First-principles data

Crystal  Symmetry  Case  Method  Remark  Result
RuTi  Pm-3m, cubic  bound C–vacancy pair, with the vacancy on the Ti site,, C next to 4 Ru and 1 Ti  r2SCAN  -  C Bader charge -0.88 e; volume of the C atom's Bader basin 10.4 Å^3
indium substituting for hafnium near the interface of amorphous HfO2 on amorphous InGa3Zn2O8  -  2.2 Å into the amorphous HfO2 from interface 2, at a site bonded to 6 O  HSE06  one site in one model; a metastable level; the glass itself may hold the carrier; this method missed its lab check  (0/-1) charge transition level above the a-InGa3Zn2O8 VBM 0.95 eV; depth of the (0/-1) defect level below the conduction band edge of amorphous InGa3Zn2O8 1.91 eV; (0/-1) charge transition level above the a-HfO2 VBM 0.87 eV; depth of the (0/-1) defect level below the conduction band edge of amorphous HfO2 4.69 eV
AlAs  -  defect pair of a Be dopant on an Al site and a Si dopant on an Al site (Be(Al)–Si(Al)), charge 0, Cs symmetry, local vibrational mode: the highest of 3  PBEsol at r2SCAN's lattice  -  harmonic frequency calculated in the 64-atom host supercell with one k-point 486 cm-1
zb-Zn0.67Mg0.33O:Ce with Ce on 2.08% of cation sites and compensating cation vacancies on 2.08%  -  stress-free, one quasi-random Zn30Mg16CeO48 cell  LDA  not checked against measurements  energy relative to the wurtzite-type (B4) structure 26.6 meV per formula unit
GaN(10-10) slab with 2.0 HBr per nm² adsorbed on its originally bare surface  -  0.99 nm² cell  r2SCAN+rVV10  -  N_broken (back bonds, per cell) 0
In2O3 (Ia-3) doped with rhenium to 9.5×10²⁰ cm⁻³ (3.12% of the indium sites)  -  periodic array of neutral dopants, site beside 6 O, at the undoped r2SCAN lattice, site symmetry -3  r2SCAN  not checked against measurements  mean NN distance dNN of Re 2.056 angstrom; shift of Re away from its nominal lattice site 0.00 angstrom; magnetic moment per dopant atom 2.99 μ_B; mean NN distance dNN of the replaced atom (undoped host) 2.183 angstrom; ⟨Δa/a⟩ expected on full cell relaxation 0.047 %; lattice strain Δa/a0 normalised by the number of dopant atoms per unit volume 0.49 Å^3
a Si vacancy near the interface of SiO2 on 4H-SiC(1-100)  -  1.0 Å into the 4H-SiC from interface 1, at a site bonded to 3 C + 1 O, Fermi level at the VBM of 4H-SiC, against Si  HISS  one site in one model; includes a wider rearrangement of the stack; its rebonding leaves an atom further out short of a bond; not converged with the cell's size; not checked against measurements  E_f (q = -2) 13.03 eV; E_f (q = -3) 17.11 eV
a bilayer of GaSe-type Ga2SSe (S-Ga-Ga-Se from the bottom) on ZrS2 in AbC CaaC stacking  -  sites lettered from the bottom, anions in capitals, strained to a common lattice  HSE06-D3(BJ) on r2SCAN+rVV10 geometries  not checked against measurements  potential step (top vacuum minus bottom vacuum) 298.5 mV
Ge atom inserted into amorphous Ni50Zr50  -  relaxed from the largest voids, mean over sites  PBEsol on r2SCAN geometries  not checked against measurements; a learned potential made the glass; other atoms move most in some hops  transition-state solution energy for the easiest hop, relative to bulk germanium -0.14 eV
surface reaction Ir(CH2CHCH2)3(ads) + O(ads) → Ir(CH2CHCH2)2(CH2CHCH)(ads) + OH(ads) on Ir(111) bearing 7.4 preadsorbed O per nm²  -  1.61 nm² cell  harmonic transition-state theory on r2SCAN+rVV10//rev-vdW-DF2  the same calculation in rev-vdW-DF2 missed its lab check on clean surfaces' barriers; the barrier may be far too high, as the path may not begin at the reactant's lowest pose; may be too fast, as any rise to the separated fragments isn't counted  log10 of the forward rate constant in s⁻¹ at 200 °C, per site at unit coverages 0.1; log10 of the forward rate constant in s⁻¹ at 300 °C, per site at unit coverages 2.3; log10 of the forward rate constant in s⁻¹ at 400 °C, per site at unit coverages 3.9
amorphous In-Ga oxide (In:Ga = 1:1)  -  O atom (bonded to 1 In and 2 Ga; 2.94 Å from the defect) at an O vacancy holding one H (charge +1; as H on metal; the missing O was bonded to 1 In and 2 Ga; nearest metals Ga at 1.6 Å, In at 2.1 Å, Ga at 2.1 Å, In at 3.5 Å and Ga at 3.7 Å)  r2SCAN  such values missed their lab check; a learned potential made the glass  C_Q(¹⁷O) 4.35 MHz; η (EFG) 0.35
gas-phase dissociative ionization e⁻ + MnCp(C2Me2)(CO) → Mn(C2Me2)(CO) + Cp⁺ + 2 e⁻  -  C2Me2: 2-butyne  r2SCAN-D4//ωB97X-D3(BJ)  not checked against measurements; a ground state's spin is unsure  thermochemical threshold at 0 K 11.64 eV